Computed values

Task: estimate the rev-vdW-DF2 result for AlH(CH3) adsorbed on Al-terminated Al3Ti(110) precovered with 15.0 F per nm² (in-plane cell area 1.4 nm²) (remark: the surface itself rearranges; the layer has a lower arrangement that the search missed; may include a further rebuilding of the surface).
Answer: intra-adsorbate Al–C bond length 1.95 Å, intra-adsorbate C–H bond length 1.10 Å and intra-adsorbate Al–H bond length 1.58 Å